Computed values

Compound & Symmetry & Case & Method & Remark & Result \\
\hline
AlB2 & P6/mmm, hexagonal & - & WC+SOC & - & DOS within ~0.2 eV of E_F 0.124 states/eV per atom \\
Ti2NiAu & P4mm, tetragonal & - & HSEsol & - & DOS within ~0.2 eV of E_F 0.468 states/eV per atom; mean Fermi speed 4.331 10⁵ m/s; arithmetic mean of the Voigt and Reuss shear moduli 71.71 GPa; E_VRH 189.1 GPa; elastic stiffness c11 237.0 GPa; elastic stiffness c12 133.8 GPa \\
Si7C & P-4m2, tetragonal & (001) in-plane biaxial strain of -0.5% & GFN1-xTB (tight binding) & - & DOS within ~0.2 eV of E_F 0.045 states/eV per atom; energy relative to the unstrained structure 0.542 meV/atom; average in-plane normal stress (+ tensile, − compressive) -0.853 GPa \\
SrAl & I4/mmm, tetragonal & using the BaAl cell parameters & r²SCAN & - & DOS within ~0.2 eV of E_F 0.627 states/eV per atom \\
CaPtBN & P4/nmm & on the lattice of CaNiBN & rMS-RPBEl & - & DOS within ~0.2 eV of E_F 0.111 states/eV per atom \\
YCuAu2 & I4/mmm, tetragonal & - & rev-vdW-DF2 & - & DOS within ~0.2 eV of E_F 0.487 states/eV per atom; mean Fermi speed 7.348 10⁵ m/s \\
LuCuSi & P63/mmc, hexagonal & - & HSE06 & - & DOS within ~0.2 eV of E_F 0.221 states/eV per atom \\
TaHfSi & Fmmm, orthorhombic & - & HSE06 & - & DOS within ~0.2 eV of E_F 0.450 states/eV per atom \\
MoRh3Al2 & P4/mmm, tetragonal & - & PBEsol+SOC & - & DOS within ~0.2 eV of E_F 0.391 states/eV per atom \\
AuZn & Pm-3m, cubic & using the AuCu cell parameters & OFR2 & - & DOS within ~0.2 eV of E_F 0.221 states/eV per atom; mean Fermi speed 15.44 10⁵ m/s \\
V4CN3 & Pmm2 & on the lattice of Ta4CN3 & HSE06 & - & DOS within ~0.2 eV of E_F 0.554 states/eV per atom \\
PbSi4C & Imm2, orthorhombic & uniaxial strain ε = -3.6% along [010] & PBEsol & - & DOS within ~0.2 eV of E_F 0.281 states/eV per atom; energy relative to the unstrained structure 9.999 meV/atom; uniaxial stress σ (positive in tension) -4.829 GPa \\
NbWGe & P-62m, hexagonal & - & rev-vdW-DF2 & - & DOS within ~0.2 eV of E_F 0.405 states/eV per atom \\
Zr5Mo & C2/m, monoclinic & +2.4% biaxial strain parallel to (001), zero out-of-plane strain & HSE06 & - & DOS within ~0.2 eV of E_F 0.941 states/eV per atom; energy relative to the unstrained structure 17.91 meV/atom; average in-plane normal stress (+ tensile, − compressive) 5.196 GPa \\
hcp Cd & P63/mmc, hexagonal & - & r²SCAN & doubtful & DOS within ~0.2 eV of E_F 0.214 states/eV per atom; mean Fermi speed 13.77 10⁵ m/s \\
HfSi7 & Fm-3m, cubic & - & LDA & - & DOS within ~0.2 eV of E_F 0.381 states/eV per atom \\
Cu5Ge & Cmmm, orthorhombic & - & HSE06 & - & DOS within ~0.2 eV of E_F 0.237 states/eV per atom \\
WPt3In2 & P4/mmm & - & AM05 & - & DOS within ~0.2 eV of E_F 0.564 states/eV per atom \\
Hf3TaCN3 & Pm-3m, cubic & - & AM05 & - & DOS within ~0.2 eV of E_F 0.290 states/eV per atom \\
In2B3P5 & Imm2 & - & PBEsol+SOC & - & DOS within ~0.2 eV of E_F 0.080 states/eV per atom \\
TaRu3RhAl3 & Amm2 & - & PBEsol & - & DOS within ~0.2 eV of E_F 0.302 states/eV per atom; arithmetic mean of the Voigt and Reuss shear moduli 122.3 GPa; E_VRH 312.9 GPa; Hill-averaged Poisson ratio 0.280; longitudinal acoustic velocity (polycrystalline average) 6.298 km/s; polycrystalline shear wave velocity 3.484 km/s \\
YCuSn & P63mc, hexagonal & - & HISS+SOC & - & DOS within ~0.2 eV of E_F 0.100 states/eV per atom \\
TiNbRu3Ga & Amm2, orthorhombic & - & HSE06 & - & DOS within ~0.2 eV of E_F 0.105 states/eV per atom \\
CaZnAl & F-43m, cubic & - & r²SCAN & - & DOS within ~0.2 eV of E_F 0.882 states/eV per atom; mean Fermi speed 3.552 10⁵ m/s; Drude plasma energy ħω_p averaged over directions 4.035 eV; direction-averaged ρλ 13.83 10⁻¹⁶ Ω m² \\
ZnPI & Cmcm & - & rVV10 & - & DOS within ~0.2 eV of E_F 0.189 states/eV per atom; arithmetic mean of the Voigt and Reuss shear moduli 14.73 GPa; E_VRH 37.99 GPa; Hill-averaged Poisson ratio 0.289 \\
Rh3CuIn4 & P4/mmm, tetragonal & - & rev-vdW-DF2 & - & DOS within ~0.2 eV of E_F 0.418 states/eV per atom \\
Hf2TiN3 & Immm & - & r2SCAN+rVV10 & - & DOS within ~0.2 eV of E_F 0.370 states/eV per atom \\
Zn3Sc2Os & P4/mmm & on the lattice of Mg3Sc2Os & r²SCAN & - & DOS within ~0.2 eV of E_F 0.375 states/eV per atom \\
Ca2CdSi & Fm-3m, cubic & - & r²SCAN & - & DOS within ~0.2 eV of E_F 0.275 states/eV per atom; mean Fermi speed 4.634 10⁵ m/s; Drude plasma energy ħω_p averaged over directions 2.624 eV; direction-averaged ρλ 36.75 10⁻¹⁶ Ω m² \\
SrZn2AlSi & Imm2, orthorhombic & - & r2SCAN+rVV10 & - & DOS within ~0.2 eV of E_F 0.210 states/eV per atom \\
ScCo3C & Pm-3m, cubic & using the ScRh3C cell parameters & GAM & - & DOS within ~0.2 eV of E_F 1.324 states/eV per atom; spin polarization P close to the Fermi level -63.21 %; maximum local spin moment 1.560 μB \\
ReAlB4 & P6/mmm, hexagonal & - & HSE06 & - & DOS within ~0.2 eV of E_F 0.237 states/eV per atom; arithmetic mean of the Voigt and Reuss shear moduli 119.3 GPa; E_VRH 311.7 GPa; elastic stiffness c11 610.2 GPa; elastic stiffness c12 207.9 GPa; elastic stiffness c13 68.92 GPa \\